Simulation summary

[LAK on r2SCAN geometries] a-In–Ga–Zn–O with cation ratio In:Ga:Zn = 2:1:3, O atom (bonded to 1 In, 1 Ga and 2 Zn; 3.16 Å from the defect) at an O vacancy holding one H (charge +1; as H on metal; the missing O was bonded to 2 In and 1 Ga; nearest metals In at 2.1 Å, In at 2.3 Å, Ga at 2.7 Å, Zn at 3.0 Å and Ga at 3.2 Å) (remark: such values missed their lab check; a learned potential made the glass; includes a lasting rearrangement of the glass; the sign means little, as η is near 1): ¹⁷O quadrupolar coupling constant C_Q = 2.55 MHz
[HISS + one-dimensional multiphonon theory with HSE06 coupling] monoclinic HfO2 (space group P21/c), Sr on Hf's site next to a vacancy of O, on the O site with 3 Hf neighbours at a mean 2.08 Å, net spin 1 μB at charge -1 and 0 μB at charge -2 (remark: other routes probably dominate; such values missed their lab check badly, and real capture can be far faster): direct MPE electron capture cross section at room temperature (initial charge -1) = 7.7e-19 cm²
[rev-vdW-DF2] Rh(111) (clean surface), ordered monolayer of the phosphonic acid C11H25O4P (R-PO(OH)2 → RPO3H* + ½ H2, R = 11-hydroxyundecyl) (remark: this kind of calculation missed its lab check): surface coverage that minimizes the energy per molecule (out of 3.22, 4.02 and 4.6) = 4.02 molecules/nm²
[r2SCAN molecular dynamics] α-cristobalite SiO2 (101) with 4.9 Q3 silanols/nm², after 4.9 HCl/nm² was added, one impact of a neutral 25 eV Ar atom, incident along the normal, aimed at a point 0.1 Å from the highest Si atom, on a line that passes 1.42 Å from Cl 2.3 Å above the top and 0.07 Å from H 0.8 Å above the top, slab at 0 K, depths below the host's highest atom, negative above it (remark: one trajectory, not a mean): projectile depth position (t = 33.9 fs) = -2.48 Å, projectile depth position (t = 41.4 fs) = -1.96 Å, projectile depth position (t = 87.5 fs) = -0.69 Å, projectile depth position (t = 161.7 fs) = -0.13 Å, projectile depth position (t = 304.7 fs) = -1.75 Å, projectile depth position (t = 443.7 fs) = -3.66 Å
[DFT (r2SCAN)] oxygen vacancy (V_O) in amorphous indium magnesium oxide with In:Mg = 5:1, mean over sites (remark: a learned potential made the glass; probably too shallow; leaves out levels buried in the valence band, so may be too shallow; some of its traps are shallow in r2SCAN, and may ionise in a larger cell): occupied defect Kohn–Sham eigenvalue relative to the CBM, charge 0 = -0.27 eV
[r2SCAN+rVV10] single zirconium atom on the (110) face of niobium: nearest Nb neighbor distance in the transition-state geometry of the most favorable hop = 2.61 Å, perpendicular height at the transition state for the most favourable hop, referenced to the clean surface's highest atom = 2.02 Å, Bader charge at the transition state of the lowest-barrier hop = 0.44 e, Hirshfeld spin moment (absolute value) of the diffusing adatom at the top of the lowest hopping barrier = 0.79 Bohr magnetons
[CCSD(T)//ωB97X-D3(BJ)] the gas-phase dissociative electron attachment e⁻ + Mn(NH2)(CO)3 → Mn(NH2)(CO)2⁻ + CO (remark: not checked against measurements; some of this molecule's thresholds have a large triples correction; a ground state's spin is unsure): thermochemical threshold at 0 K = 0.30 eV
[hybrid DFT (HSE06)] diamond cubic Si (space group Fd-3m), Bi on Si's site next to interstitial Si, net spin 1 μB at charge +2 and 0 μB at charge +1, in a metastable form at charge +2 (remark: one charge is never the lowest (negative U); the pair isn't bound at some charges; one vibration describes it poorly; such barriers missed their lab check, and real ones can be far lower): Marcus barrier for electron capture in charge state +2 = 0.28 eV, height of the crossing point above the initial-state minimum in the configuration coordinate diagram, hole capture at q = +1 = 0.05 eV, activation barrier for capture of a hole at charge +1, Marcus model = 0.06 eV